When SrTa₂S₅O (Cm) is calculated with r²SCAN (remark: doubtful: the cell and its end members may not have kept one structure), the mixing energy relative to SrTa₂O₆ and SrTa₂S₆ in the P3̄1m structure is -6.887 meV/atom.